Computed values

Formula & Space group & System & Method & Remark & Result \\
\hline
SiC & P63mc & cleavage on the (10-10) plane, wurtzite structure, cut between atomic planes 1.77 Å apart, with Si and C outermost on both sides & r2SCAN & not checked against measurements & Griffith work of fracture after relaxation in a 1×1 in-plane cell (both fracture surfaces together) 5.23 J m⁻²; unrelaxed work of separation (both surfaces combined) 6.73 J m⁻²; maximum traction under rigid separation 54.7 GPa; crack opening at the maximum of the traction–separation curve 0.52 Å; rigid separation energy per cut bond 3.26 eV \\
bilayer of GaSe-type Ga2SeTe (Se-Ga-Ga-Te from the bottom) on ZrSe2 sliding from AbC AbbA to AbC BccB stacking & - & stacking listed bottom to top, anions in uppercase, layers strained to a common in-plane lattice constant & LDA & not checked against measurements & lattice parameter 3.789 Å \\
the reaction Ni(CH2CHCH2)2* → Ni(CH2CHCH2)(CH2CCH2)* + H* on Si-terminated NiSi2(111) precovered with 15.6 Ni per nm² & - & 1.15 nm² cell & harmonic transition-state theory on r2SCAN+rVV10//rev-vdW-DF2 & the same calculation in rev-vdW-DF2 missed its lab check on clean surfaces' barriers; an adsorbed state may be short-lived; may be too fast, as any rise to the separated fragments isn't counted & log10(k$_{1}$/s⁻¹), forward step, T = 200 °C 4.5; log10(k$_{1}$/s⁻¹), forward step, T = 300 °C 6.0; log10(k$_{1}$/s⁻¹), forward step, T = 400 °C 7.0 \\
cubic Y2O3 & Ia-3 & Sb on Y's site, on the Y site with 6 O neighbours at a mean 2.28 Å, net spin 0 μB at charge 0 and 1 μB at charge -1, in a metastable form at charge 0 & DD-r2SCAN & one charge is never the lowest (negative U) & charge-state transition level (0/-) referenced to the VBM 5.23 eV; charge-state transition level (0/-) under the CBM 1.59 eV \\
Na solute atom in the [001]-tilt Σ5 (310) symmetric grain boundary of bcc Mo & - & 0.78 nm² per solute atom & r2SCAN & only its sign was checked against measurements & Rice-Wang embrittlement energy per solute atom, signed negative for embrittlers and positive for cohesion enhancers, solute at its lowest-energy site on either fracture surface -3.51 eV; W$_{sep}$(segregated) − W$_{sep}$(clean), solute at the lowest-energy site on either fracture surface -0.72 J m⁻² \\
diffusive transport of carbon along the Σ3[1-10](111) symmetric tilt GB in tantalum (bcc) & - & - & RPBE & the same calculation in r2SCAN missed its lab check & segregation energy from the Ta lattice interior, most stable bulk site as reference (negative = stable segregation) -0.76 eV \\
CH$_{2}$CH(a) → CH$_{2}$C(a) + H(a) on the Ir(100) facet & - & - & r2SCAN+rVV10//rev-vdW-DF2 & the same calculation in rev-vdW-DF2 missed its lab check & barrier height from the adsorbed reactant to the transition state 0.80 eV \\
bulk crystalline ZnCl$_{2}$ & Pna21 & etch reaction ZnCl2(s) + 2 PEt3(g) → ZnCl2(PEt3)2(g) & rev-vdW-DF2//r2SCAN+rVV10 & only r2SCAN+rVV10 has a lab check's verdict & overall reaction energy per atom removed -0.81 eV \\
HfSiO4 & I41/amd & N on O's site, net spin 0 μB at charge +1 and 1 μB at charge 0 & HISS & one charge is never the lowest (negative U); the same atoms are lower as another defect; the spin is unsure; a lower electronic state was found; such values missed their lab check & E$_{rel}$ (q = +1, from the q = 0 geometry) 2.43 eV; E$_{rel}$ (q = 0, from the q = +1 geometry) 5.49 eV \\
TiSi$_{2}$(001) (Strukturbericht C54, clean surface) & - & C atom (bonded to F, and to 2 Si and 2 Ti of the surface) of intact adsorbed CF, surface concentration Γ = 0.64 nm⁻² & PBEsol ΔSCF on r2SCAN+rVV10 geometries & its lab check passed, but had no case like this; the thin slab distorts; the surface is metastable, as it has a lower form; at best metastable, as a reacted form is lower & binding energy of the C 1s photoemission line (zero at the Fermi level, calibrated using one measured line) 284.95 eV \\
m-hafnium dioxide & - & C dopant on an O site paired with a Sn dopant on a Hf site, on O bonded to 4 Hf at 2.20 Å on average, magnetization 1 μB per cell at charge -1 and 0 μB per cell at charge -2 & r2SCAN & one charge is never the lowest (negative U); the host also self-traps holes; from an extrapolated curve; such barriers missed their lab check, and real ones can be far lower & classical hole capture barrier at charge -2 from the configuration coordinate diagram 0.58 eV \\
RhSi (rhodium silicide) & Pnma, no. 62 & vacancy-assisted Au migration, Si-substitutional, in a pair with V_Si, axes chosen so that c > a > b & RPBE on r2SCAN geometries & the same calculation in r2SCAN missed its lab check & diffusion activation energy at constant vacancy concentration 0.25 eV \\